DFT results

BaFeTeO6 (C2) by r²SCAN -> maximum local magnetic moment 3.12 μ_B, saturation magnetization 0.00 T, energy gain of the FM state over the most stable alternative spin configuration -2 meV per magnetic atom
LiCr(CO₃)₂ (R3̄), element: Li by harmonic phonons (r2SCAN+U, with PBEsol+U's Born charges) -> r2SCAN+U rms vibrational amplitude of Li per Cartesian direction at 0 K 0.0938 Å, r2SCAN+U rms vibrational amplitude of Li per Cartesian direction at 298 K 0.128 Å
TiCrAs (P6̄2m) by r²SCAN -> E_f -0.62 eV atom⁻¹
Sc₂Se₃ (Fddd) by DD-r2SCANH with spin-orbit coupling -> E_g^dir − E_g (DD-r2SCANH) 0.02 eV